Calculated properties

formula, symmetry, system, theory, remark, result, measured
HfTe, P-6m2, "(11-20) face, 7.4 Å film", HSE06, doubtful: it includes the strain energy of another functional's geometry, surface energy 1.10 J/m², -
RbLiZnSe2, I-4m2, -, r2SCAN, -, elastic constant C44 13.70 GPa; Poisson's ratio (Hill average) 0.239; longitudinal speed of sound in a polycrystal 3.516 km/s; transverse speed of sound in a polycrystal 2.058 km/s; elastic Debye temperature 234.3 K, -
EuTl3, Pm-3m, -, PBEsol+SOC, -, computed band gap 0.00 eV, -
Y3Bi2S, P-3m1, -, PBEsol, without LO-TO splitting, top optical phonon 246 cm⁻¹, -
rock salt cadmium(II) selenide, -, "substitutional Bi impurity at the Cd site, 1 in 16", AM05, -, density of states within about 0.4 eV of the Fermi level 0.087 states/eV per atom, -
Y5Ir2In4, Pbam, -, r2SCAN+SOC, -, density of states within about 0.4 eV of the Fermi level 0.520 states/eV per atom, -
Sn2Ge5, P-1, "neutral Sn monovacancy (next to 2 Ge and 2 Sn), 28-atom cell", v2-sregTM, -, density of states within about 0.4 eV of the Fermi level 0.246 states/eV per atom, -
Sc7Sn2Te2, Imm2, -, PET-OMat-S (machine-learned potential), -, bulk modulus 67 GPa, -
FeCoPt2O6, Cmmm, -, r2SCAN-L, -, density of states within about 0.4 eV of the Fermi level 0.417 states/eV per atom; spin polarisation near the Fermi level -78.52 %; largest spin moment on one atom 3.757 μB, -
Ba2SrPd, Immm, "(010) surface, 12.1 Å film", SG4, -, density of states within about 0.2 eV of the Fermi level 0.922 states/eV per atom, -
YLuZr2Co2Ni2Al2, Pmm2, -, r2SCAN, -, volume 16.9 Å³ per atom, -
CaMgF4, -, "(001)-oriented film, about 8 Å thick (on the ordered crystal's own axes), with Br for the outermost F", PBEsol, -, ionization potential 7.05 eV, -
TiFeCo4, F-43m, "Au substituting for Co, 1 in 16", GAM, doubtful, density of states within about 0.4 eV of the Fermi level 1.174 states/eV per atom; spin polarisation near the Fermi level -61.44 %; net spin moment of the cell 31.38 μB; largest spin moment on one atom 2.970 μB, -
Ga3Al2B10P15, P1, far pair, SOGGA, doubtful: the reference from which the result counts may be unsound, interaction energy of the pair (negative for attraction) -0.059 eV, -
Rb3K2CuAs2, R-3m, -, r2SCAN+D4+SOC, -, computed band gap 1.11 eV, -
In2HfCl2Br4, C2/m, -, PBEsol, -, hole mass (harmonic mean over directions) 0.658 m_e, -
LiO3, Imm2, "(010) surface, 5.0 Å film", HISS, -, density of states within about 0.2 eV of the Fermi level 0.129 states/eV per atom, -
InAl3BAs5, R3m, -, LDA, -, computed gap between filled and empty levels 0.000 eV, -
FePt2Ni9, P4/mmm, "substitutional Ga impurity at the Pt site, 1 in 8", PBEsol, -, density of states within about 0.4 eV of the Fermi level 1.238 states/eV per atom; spin polarisation near the Fermi level -47.99 %; net spin moment of the cell 35.14 μB; largest spin moment on one atom 2.879 μB, -
La2Ir4CuP3, P-4m2, "substitutional Lu impurity at the La site, 1 in 6", rev-vdW-DF2, -, density of states within about 0.4 eV of the Fermi level 0.419 states/eV per atom, -
HfFe4Ni, F-43m, -, r2SCAN, -, computed band gap 0.00 eV, -
chalcopyrite CuGaTe2, I-42d, -, vdW-DF3-opt2, -, computed widest gap near the Fermi level 0.253 eV; computed gap between filled and empty levels 0.253 eV, band gap = 1.18 eV (chalcopyrite)
La6InSn2, P-62m, "(10-10) surface, 15.0 Å film", r2SCAN, -, work function 2.72 eV, -
MgBeHg8S4Se6, C2, -, PBEsol, doubtful: it relaxed to a cell whose proportions differ from the given one's by over 8%, computed band gap 0.00 eV, -